## oxygen dangling bond (two hafnium neighbors) with added hydrogen close to the interface of amorphous HfO2 on single-layer WSe2, in the amorphous HfO2, 1.0 Å away from interface 2
HSE06+D3(BJ) results
remark: one site in one model; a lower structure may be missing; not checked against measurements
binding energy (positive if bound) relative to interstitial H 5.3 Å into the amorphous HfO2 (Fermi level at the VBM of monolayer WSe2): 1.02 eV
binding energy (positive if bound) relative to interstitial H 5.3 Å into the amorphous HfO2 (Fermi level at mid-gap of monolayer WSe2): 1.02 eV
binding energy (positive if bound) relative to interstitial H 5.3 Å into the amorphous HfO2 (Fermi level at the CBM of monolayer WSe2): 0.59 eV